First-principles data

HSE06 run on trigonal Cs₂ZrCl₆ in P3̄m1, +1.5% [11̄00] uniaxial strain, lateral dimensions fixed finished: mean distance to the nearest neighbour = 2.749 Å, shortest distance from Zr to its first shell of neighbours = 2.472 Å, longest distance from Zr to its first shell of neighbours = 2.475 Å
PBEsol run on PtTe2 in P-3m1 (remark: without LO-TO splitting) finished: top optical phonon = 170 cm-1
HISS run on Sn5SSe3Te in R3m, -1.5% uniaxial strain along [0001] finished: energy relative to the unstrained cell = 17.12 meV/atom, uniaxial stress, positive in tension = 2.210 GPa
PBEsol run on cubic NiCuTe in F4̄3m finished: bulk modulus = 120 GPa
SevenNet-0 (machine-learned potential) run on rhombohedral Ba₂CuO₂Cl in R3̄m finished: highest zone-centre vibration of the computed cell = 623.2 cm⁻¹
HSE06 run on hexagonal KCdSb in P6₃/mmc finished: energy of formation = -0.46 eV/atom
LDA run on hexagonal CaRuAs in P6̄m2 finished: density of states within about 0.2 eV of the Fermi level = 0.894 states/eV per atom
PBEsol on HSE06 bands + SOC run on monoclinic Sc₂InAlN₄ in C2/m, -2.4% uniaxial strain parallel to [100] finished: electron mobility at 300 K (mean over directions) = 163.4 cm²/(V s), electron mobility at 300 K (along the stress) = 141.9 cm²/(V s), electron mobility at 300 K (across the stress, on average) = 174.1 cm²/(V s), hole mobility at 300 K (mean over directions) = 82.02 cm²/(V s), hole mobility at 300 K (along the stress) = 173.0 cm²/(V s), hole mobility at 300 K (across the stress, on average) = 36.55 cm²/(V s)
N12 run on monoclinic VWGe₄ in C2/m finished: density of states within about 0.4 eV of the Fermi level = 0.367 states/eV per atom
HSE06 run on V2Ni in Fmmm finished: lowest optical phonon at the zone centre (negative if imaginary) = 127.7 cm⁻¹
TASK run on triclinic Ag₂ZnSiS₂TeSe in P1 finished: mean electron mass = 0.22 m_e
r2SCAN0 run on rhombohedral Ge₂STe in R3m finished: calculated smallest direct gap = 1.553 eV